Calculated properties

| Crystal | Symmetry | System | Theory | Remark | Result |
|---|---|---|---|---|---|
| zinc blende SiGe | - | substitutional Ta impurity at the Si site, an ordered alloy, charge 0, spin 1/2, about D2d symmetry, nucleus: Si with 4 Ge at 2.39 to 2.41 Å, 3.97 Å from the atom with the most spin, mean of 8 alike | PBEsol on HSE06 geometries | - | Voronoi spin population of the atom 0.015 electrons |
| non-crystalline Ga-Zn oxide of metal composition Ga:Zn = 1:1 | - | Ga atom (with a share of the trapped electrons; neighbours O at 1.85, 1.87 and 1.89 Å; nearest metal Ga at 2.46 Å; 1.64 Å from the defect) at an O vacancy with one H 2.2 Å away (charge -1; as H on metal; the missing O was bonded to 2 Ga and 2 Zn; the metals nearest to the vacant site are Ga at 1.4 Å, Ga at 1.6 Å, Zn at 2.1 Å, Zn at 2.6 Å and Zn at 2.7 Å) | r2SCAN | not checked against measurements; a learned potential made the glass; metals trap two of the electrons; without the cell's charged background, about 0.2 eV higher per unit of positive charge; with the core hole its sign may differ | initial-state Ga 1s core-level binding energy shift relative to the Ga average in the defect-free film -0.29 eV; defect-induced initial-state shift in the Ga 1s binding energy of the same atom -0.09 eV |
| bare CoSi2(111), ending in a Si-Co-Si trilayer | - | surface Si atom (bonded to 3 Co and 3 Si, and to C of the adsorbate; level with the adsorbate-free surface's top heavy atom; one of 2 alike) beside reacted InMe3 (split into CH3In (on Co and Si), CH3 (on Co and Si) and CH3 (on Si)), coverage 0.91 per nm² | RPBE ΔSCF on r²SCAN+rVV10 geometries | its lab check passed, but had no case like this; other products may be lower | Si 2p3/2 binding energy (referenced to the Fermi level, calibrated to one measured line) 99.18 eV; ΔBE(Si 2p3/2) vs. the substrate peak -0.32 eV |
| aqueous Ge(OH)₂F-OSiH₃ + H₃PO₄ reaction (Ge–O cleavage, SiGe oxide cluster model) | - | plus 3 explicit H2O, etchant conc. 1 M, proceeding associatively | LC-ωPBE-D3(BJ)/SMD//B3LYP-D4 | this method missed its lab check | ΔG for forming the first intermediate, an adduct, from the separate reactants at 25 °C -7.4 kJ/mol |
| Zr₂Al₂O₇ in the amorphous state | - | reaction Zr-O + HCl → Zr-Cl + H-O of one molecule with one Zr-O bond, for cleavage of one typical Zr–O bond of length 2.18 Å, Zr center bound to 7 O, departing O bound to 1 Al and 3 Zr, angles at O of 99°, 99° and 131° to the bond | r²SCAN+rVV10 | this method missed its lab check on reaction energies; a learned potential made the glass; other bonds change too; the search is unsure in glasses with a metal; the molecule falls apart with no barrier; the attacked bond doesn't fully break; includes a lasting rearrangement of the glass | overall reaction energy from the free gas molecule and guest-free glass to the product (negative if downhill) 2.03 eV |
| the aqueous cleavage of the Ge-N bond of GeF3-NHGe(OH)3 (a cluster model of the oxidised surface of a nitride of Ge) by F⁻ | - | 3 further explicit waters, etchant at 1 mol/L, associative path | LC-ωPBE-D3(BJ)/SMD//B3LYP-D4 | this method missed its lab check | Gibbs energy of activation at 25 °C taken as the largest increase from the reactants or any preceding minimum 51.8 kJ/mol; log₁₀(k_TST/s⁻¹) per bond (25 °C, [etchant] = 1 M) 3.7 |
| HfO₂(1̄11) (monoclinic, hydroxylated, terminal OH 2.3/nm², bridging OH 2.3/nm²) | - | band of the antisymmetric deformation of CH3 bonded to S (2 modes per cell) at the reacting site after the step OH* + MeSO3H → O3SMe* + H2O, in-plane cell area of 1.3 nm² | rev-vdW-DF2 | not checked against measurements; the product may have lower forms | infrared intensity per cell for polarization perpendicular to the surface 1.7 km/mol |
| hydroxylated α-cristobalite SiO₂(101) (single silanols, 4.9 OH/nm²) | - | reaction O-SiMeCl2* + NH3 → O-SiMeCl(NH2)* + HCl (co-reactant's ligand exchange; following O-H* + SiMeCl3 → O-SiMeCl2* + HCl; the grafted Si is bonded to one O of the surface), in-plane supercell area of 1.63 nm² | r²SCAN+rVV10 | - | zero-point energy correction to the activation barrier from the adsorbed state 0.07 eV; ZPE(TS) − ZPE(separated reactants) 0.16 eV; ZPE correction to the pre-reaction adsorption energy 0.09 eV; change in zero-point energy from isolated reactants to isolated products -0.05 eV |
| gas-phase reaction Ni(CH₃O)Cl + CH₃OH → Ni(CH₃O)₂ + HCl | - | - | collision-limit rate theory on PW6B95-D3(BJ)//ωB97X-D3(BJ) | the same calculation in ωB97M-V missed its lab check on rates; no saddle was found, and the real rate may be far lower | base-10 logarithm of an upper limit to the limiting high-pressure rate constant k∞ in cm³ molecule⁻¹ s⁻¹ at 100 °C -20.8; base-10 logarithm of an upper limit to the limiting high-pressure rate constant k∞ in cm³ molecule⁻¹ s⁻¹ at 200 °C -18.7; base-10 logarithm of an upper limit to the limiting high-pressure rate constant k∞ in cm³ molecule⁻¹ s⁻¹ at 300 °C -17.3; base-10 logarithm of an upper limit to the limiting high-pressure rate constant k∞ in cm³ molecule⁻¹ s⁻¹ at 400 °C -16.3 |
| reaction AlH2(MeCp)* → AlH2* + (MeCp)* on Al-terminated D023-ZrAl3(110) | - | - | r²SCAN+rVV10//rev-vdW-DF2 | this method puts whole depositions too far uphill | ΔEr (each adsorbed species calculated separately) 0.50 eV |
| cristobalite-like GeSe2 | I-42d | interstitial P | DD-RSH-CAM | - | d_min(P–Se), q = +3 2.41 Å |
| wurtzite aluminum nitride | - | substitutional Mn impurity at the Al site, charge q = 0, 2S = 4 | PBEsol (partly with r²SCAN force constants) + T-matrix | not checked against measurements; leaves out scattering by the defect's spin or reorientation; sensitive to a small gap between the defect's levels | ν_res, lowest resonant scattering frequency of phonons, sharp or broad, from phase shifts 4.7 THz |
| bixbyite yttrium(III) oxide | - | substitutional Zn impurity at the Y site, at the Y site with 6 O neighbors (average distance 2.28 Å), spin moment 3 μB in the +2 charge state and 2 μB in the +1 charge state, with the +1 charge state in a metastable structure | HSE06 | the same atoms are lower as another defect; the spin is unsure; the host also self-traps holes; such energies were too low in their lab check | vertical absorption energy for exciting a valence band electron to the defect at charge +2 1.58 eV |
| Ni3Si | Pm-3m | interstitial Br, most stable site, Br takes a site of Si and pushes that atom out, Br next to 10 Ni, one Si atom moved from its own site to a site of Ni, host Ni displaced off the lattice sites, Br taken from HBr with release of H2 | r²SCAN+rVV10 on rescaled r²SCAN geometries | not checked against measurements; the small cell strains the interstitial, raising its energy | solution energy without ZPE correction 8.25 eV; zero-point-corrected dissolution energy (zero-point term from r²SCAN) 8.26 eV |
| an adlayer of CH3C on Ir(100) | - | 1.19 nm² cell | optB88-vdW//rev-vdW-DF2 | at best metastable in rev-vdW-DF2; a forced packing, past saturation | mean energy of formation per adsorbate from CH₄(g) and H₂(g) at 11.8 per nm² 1.99 eV |
| interstitial H in amorphous In-Ga-Zn-O with an In:Ga:Zn atomic ratio of 1:2:1 | - | realization no. 8 of the 171-atom cell, electron chemical potential at the CBM, atomic reference ½H₂ | HISS | a learned potential made the glass; the activation energy is too high, to judge by measurements | combined formation (lowest) and long-range migration energy, E_f + Eb, in the +1 charge state 0.85 eV |